Ba3Ti2O7 member of the Ruddlesden-Popper homologous series, film orientation: (001), biaxial strain: -2%, space group: I4/mmm, axes: ideal Ruddlesden-Popper cell with a ≤ b | DFT-PBEsol (remark: the same calculation in r2SCAN+rVV10 missed its lab check; r2SCAN+rVV10 missed a lab check of how strain shifts anatase's soft mode) | proportion of the ionic dielectric response along a arising from the soft phonon: 0.24 | relative weight of the soft mode in the phonon part of the permittivity (E ∥ b): 0.24
perovskite SrTiO3/BaTiO3 (111) superlattice, 3 and 1 cation planes in turn, stress-free, space group Cm, pseudocubic axes a ≤ b ≤ c | r²SCAN+rVV10 (remark: this method missed its lab check; the cell is polar, so this may be a frozen ferroelectric's response; omits the quantum motion that keeps real SrTiO3 non-polar) | proportion of the ionic dielectric response along a arising from the soft phonon: 0.51 | relative weight of the soft mode in the phonon part of the permittivity (E ∥ b): 0.51
SrHfO3 (perovskite, 8 f.u.) with 1 N-for-O and 1 F-for-O substitutions, lowest-energy configuration found, zero stress, space group P1, pseudocubic axes with a ≤ b ≤ c | r²SCAN+rVV10 (remark: this method missed its lab check) | proportion of the ionic dielectric response along a arising from the soft phonon: 0.22 | relative weight of the soft mode in the phonon part of the permittivity (E ∥ b): 0.14 | Δε_soft/ε_ion along c: 0.10